bare cubic-phase TaN(100) with a distortion, reaction HfCp(OMe)3 → Hf(C5H5)(OMe)2* + OMe* (HfCp(OMe)3 = (cyclopentadienyl)trimethoxohafnium), lateral cell area: 1.54 nm² | r2SCAN+rVV10 (remark: a structure isn't fully relaxed; the ideal slab's distortion is peculiar to this cell) | Bader charge of the reacting Ta atom at the transition state 1.93 e | Bader charge of the reacting Hf atom at the transition state 2.31 e | Bader charge of the reacting O atom at the transition state -1.21 e